Calculated properties

AgPdLa2Sb4 (#115), lithium substitutional on palladium (LiPd), site fraction 1/4
functional: PET-OMAD-S (machine-learned potential)
energy of substitution: -0.07 eV

Sc4GeTe4 (#12), antimony substitutional on tellurium (SbTe) (4-fold site), site fraction 1/24
functional: SG4
remark: doubtful: it includes the strain energy of another functional's geometry
energy of substitution: 1.55 eV

MnCo2InN (P2/m), Sn substituting for In, 1 in 6
functional: GGA-PBEsol
remark: not the ground state; doubtful
energy of substitution: -0.54 eV

VMoMn4 (F-43m), Fe substituting for Mn, 1 in 16
functional: LDA
remark: doubtful: it includes the strain energy of another functional's geometry
energy of substitution: 0.04 eV

AlGa4Au3Y2 (#21), lithium substitutional on gallium (LiGa) (site 3 of 3), site fraction 1/12
functional: r²SCAN
energy of substitution: 0.73 eV

Bi2SrO4 (#12), lutetium substitutional on strontium (LuSr), site fraction 1/4
functional: r2SCAN+D3(BJ)-ATM
energy of substitution: -0.56 eV

Co5Zr (#216), nickel substitutional on cobalt (NiCo) (16-fold site), site fraction 1/20
functional: r²SCAN
energy of substitution: -0.06 eV

GeBi4STe6 (#164), chlorine substitutional on tellurium (ClTe) (site 3 of 3), site fraction 1/18
functional: SevenNet-0 (machine-learned potential)
remark: doubtful: it includes the strain energy of another functional's geometry
energy of substitution: -0.86 eV